Computed values

Crystal & Space group & Case & Method & Remark & Formation energy [eV] & experiment \\
\hline
rhombohedral antimony & No. 166 & neutral vacancy, 32-atom cell, from the pure elements & PBEsol & - & 1.35 & Sb (rhombohedral, R-3m): vacancy formation energy 1.4 eV \\
TiSi$_2$O$_6$ & No. 21 & neutral titanium monovacancy, 36-atom cell, from the pure elements & LDA & - & 17.57 & - \\
InGa$_3$N$_4$ & No. 38 & neutral hydrogen interstitial, under -0.5% of biaxial strain in the (010) plane ({110} on the underlying cubic axes), 32-atom cell, from the pure elements & SCAN & doubtful: it includes the strain energy of another functional's geometry & 1.73 & - \\
tetragonal strontium titanate & No. 140 & neutral oxygen monovacancy (4-fold site), 40-atom cell, from the pure elements & r2SCAN & - & 5.74 & - \\
In$_2$AlN$_3$ & No. 44 & neutral hydrogen interstitial, 30-atom cell, from the pure elements & LDA & doubtful: it includes the strain energy of another functional's geometry & 0.98 & - \\
iron disilicide & No. 123 & neutral boron interstitial, 24-atom cell, from the pure elements & PET-OMat-S (machine-learned potential) & - & 2.71 & - \\
Pb3SSe2 & Immm & neutral Se-on-Pb antisite (site 2 of 2), 30-atom cell, from the pure elements & PBE & - & 2.13 & - \\
SiGe & P3m1 & neutral Ge vacancy, 36-atom cell, Si-rich & MACE-MPA-0 (machine-learned potential) & - & 2.79 & - \\
cubic barium zirconate & No. 221 & neutral native barium interstitial, 40-atom cell, from the pure elements & revTPSS & doubtful: it includes the strain energy of another functional's geometry & 10.74 & - \\
Ca$_2$AuAgSb$_4$ & No. 115 & neutral gold monovacancy, 32-atom cell, from the pure elements & SevenNet-l3i5 (machine-learned potential) & doubtful: it relaxed to a cell whose proportions differ from the given one's by over 8% & 1.04 & - \\
magnesium germanium nitride & No. 166 & neutral hydrogen interstitial, 28-atom cell, from the pure elements & PBE+D3(BJ) & doubtful: it includes the strain energy of another functional's geometry & 2.68 & - \\
Hf$_2$N$_2$O & No. 139 & neutral nitrogen monovacancy, 25-atom cell, from the pure elements & PBEsol & - & 4.43 & - \\
NiAs-type nickel selenide & - & neutral antisite nickel on the selenium sublattice, 32-atom cell, Ni-rich & r2SCAN & - & 1.00 & - \\
InGa$_3$SeS$_3$ & No. 156 & neutral selenium monovacancy, 32-atom cell, from the pure elements & PBE+D3(BJ) & - & 2.64 & - \\
Si$_5$C & No. 44 & neutral native carbon interstitial, 30-atom cell, Si-rich & PET-MAD-S 1.6 (machine-learned potential) & - & 1.27 & - \\
ordered Cd$_{0.25}$Zn$_{0.75}$Se$_{0.25}$S$_{0.25}$Te$_{0.5}$ & Cm & $\mathrm{Se_{Te}}^{0}$, relative to the pure elements, supercell of 32 atoms & PBE & - & -0.50 & - \\